Task: estimate the r²SCAN result for an In atom (bonded to 5 O; 3.50 Å from the defect) at interstitial H (charge +1; as a hydroxyl; nearest metals Zn at 2.4 Å, In at 2.6 Å, Zn at 2.6 Å, Zn at 2.8 Å and In at 2.9 Å) in a-InGaZnO₄ at a low density of 5.24 g/cm³ (remark: such values missed their lab check, which had only other elements; a learned potential made the glass; the sign means little, as η is near 1).
Answer: quadrupole coupling C_Q of ¹¹⁵In -213 MHz and field-gradient asymmetry η 0.99

Q: What does HSE06 give for a regular Si-Si bond with added O near the interface of SiO2 on Si(001) (model 3) (1.6 Å into the Si from interface 1) (remark: one site in one model; not checked against measurements)?
A: The passivation reaction energy (negative if exothermic) exchanging atoms with O2 molecules (Fermi level at mid-gap of Si) is -4.25 eV and the passivation reaction energy (negative if exothermic) from H2O, releasing H2 (Fermi level at mid-gap of Si) is -1.63 eV.

Task: estimate the r²SCAN result for an O atom (bonded to 2 In and 1 Ga; 3.87 Å from the defect) at interstitial H (charge -1; as H on metal; nearest metals In at 1.9 Å, In at 2.0 Å, Ga at 2.8 Å, Ga at 3.2 Å and In at 3.4 Å) in a-InGaO (In:Ga = 3:1) (remark: such values missed their lab check; a learned potential made the glass; usually not the lowest form at this charge).
Answer: quadrupole coupling C_Q of ¹⁷O 5.23 MHz and field-gradient asymmetry η 0.39

Q: What does r²SCAN+rVV10 give for the ligand transfer F* + SiHCl(CH3)2 → Cl* + SiHF(CH3)2, which hands Cl to a top Al atom (originally bonded to 3 O and 3 F) on fluorinated α-Al₂O₃(0001), θ(F) = 15.3 nm⁻² (1.37 nm² cell) (remark: this method missed its lab check on barriers; a surface atom is also pulled from its site)?
A: The activation barrier (from the adsorbed state) is 2.83 eV, the transition-state energy (relative to the separated reactants) is 2.55 eV, the reverse barrier (from the adsorbed products) is 0.97 eV and the overall barrier (largest rise from any state to a later one, desorption included) is 2.83 eV.

Task: estimate the ωB97M-V//r²SCAN+rVV10 result for Y(EtCp)3 adsorbed on α-cristobalite SiO2(101) with 4.9 single silanols per nm² (coverage 0.61 per nm², intact) (remark: the same calculation in r2SCAN+rVV10 missed its lab check).
Answer: adsorption energy (negative if bound) -1.42 eV

Q: What does ωB97M-V//ωB97X-D3(BJ) give for gaseous RuMe2 (name: dimethylruthenium)?
A: The change in the cation's energy on relaxing from the neutral's geometry is -0.12 eV.

Q: What does rev-vdW-DF2 give for the reaction TiCpCl3* + SiI3* → TiCpCl2* + SiClI3* on Si-terminated TiSi(210) (axes b < c < a) (remark: this method puts whole depositions too far uphill; an adsorbate has partly split)?
A: The reaction energy (each species adsorbed separately) is 0.11 eV.

Task: estimate the a collision-limit estimate on ωB97M(2)//PBE0-D3(BJ) result for the gas-phase reaction Rh(CO)4 → Rh(CO)3 + CO (remark: not checked against measurements).
Answer: log10 of an upper bound on the high-pressure rate constant in s⁻¹ (200 °C) 7.9, log10 of an upper bound on the high-pressure rate constant in s⁻¹ (300 °C) 9.7 and log10 of an upper bound on the high-pressure rate constant in s⁻¹ (400 °C) 11.0

Task: estimate the r²SCAN+rVV10//rev-vdW-DF2 result for SiCl₄* dissociation to SiCl₃* + Cl* on Si-terminated RhSi(011), a MnP-type structure indexed with b < a < c (remark: not checked against measurements).
Answer: reaction energy (each species adsorbed separately) -1.42 eV

Q: What does TASK give for a-ZrO₂/a-Al₂O₃ interface with a nearby oxygen vacancy (3.0 Å into the amorphous Al2O3 from interface 1, at a site bonded to 3 Al) (remark: one site in one model; the glass itself may hold the carrier; not converged with the cell's size; a lower structure may be missing; the same calculation in HSE06 missed its lab check)?
A: The transition level above valence band of amorphous ZrO2 (+2/0) is 3.86 eV.

Task: estimate the r²SCAN+rVV10 result for one Ga atom on free-standing monolayer 1H-WS2 with a vacancy of one W and three of its S neighbours (cut from the upper face) (where it lands from below).
Answer: Bader charge of Ga 0.49 e, Hirshfeld moment of Ga 0.07 μB, net spin moment 1 μB, shortest Ga-S distance 2.74 Å and shortest Ga-W distance 3.32 Å

Q: What does B2GP-PLYP-D3(BJ)//ωB97X-D3(BJ) give for the gas-phase dissociative ionization e⁻ + IrMe(CO)3 → Ir(CO)3⁺ + CH3 + 2 e⁻ (remark: not checked against measurements)?
A: The thermochemical threshold energy at 0 K is 10.58 eV.